Simulation summary

compound, symmetry, system, method, result
InTe-II, -, "Na substituting for In, 1 in 16", PET-OMAD-S (machine-learned potential), substitution energy -0.93 eV
NaRhF₆, Fm3̄m, "(001) facet, 8.3 Å film", HSE06, maximum atom-resolved spin moment 1.176 μB